Calculated properties

Compound, Space group, Case, Functional, Remark, Result
tetragonal Y2Sb, "P4/nmm, #129", "(100) surface, thickness t = 6.6 Å", HISS+SOC, -, electronic DOS in a window of about ±0.2 eV centered on the Fermi energy 0.822 states/eV per atom
monoclinic ordered CdS0.25Se0.75, "C2/m, #12", -, DFT-LDA, -, electronic DOS in a window of about ±0.2 eV centered on the Fermi energy 0.291 states/eV per atom
rhombohedral LaFe, "R-3m, #166", -, WC, -, electronic DOS in a window of about ±0.2 eV centered on the Fermi energy 0.993 states/eV per atom; average Fermi velocity 2.745 10⁵ m/s; DOS spin polarization near EF -1.97 %; maximum local spin moment 1.219 μ_B
1T-TiSSe, "P3m1, #156", "nanosheet, 3 ML", rev-vdW-DF2, "doubtful: the k-mesh, or the interpolation on it, may be too coarse", electronic DOS in a window of about ±0.2 eV centered on the Fermi energy 0.278 states/eV per atom
PdAu6In2, C2/m, "(010) surface, 6.2 Å film", HSEsol, -, electronic DOS in a window of about ±0.2 eV centered on the Fermi energy 0.219 states/eV per atom
tetragonal CaLa4N4, "I4/m, #87", "(101) surface, thickness t = 8.9 Å", DFT-LDA, -, electronic DOS in a window of about ±0.2 eV centered on the Fermi energy 0.669 states/eV per atom
monoclinic Hf2TiCrC4, "C2/m, #12", "(010) surface, thickness t = 6.3 Å", GGA-PBEsol, -, electronic DOS in a window of about ±0.2 eV centered on the Fermi energy 0.477 states/eV per atom; maximum local spin moment 0.000 μ_B
Fe2RhAu, -, "(100) film, about 8 Å thick ({110} on the underlying tetragonal axes), with Zn for the outermost Au", GGA-PBEsol, -, electronic DOS in a window of about ±0.2 eV centered on the Fermi energy 0.963 states/eV per atom; DOS spin polarization near EF -53.46 %; maximum local spin moment 2.991 μ_B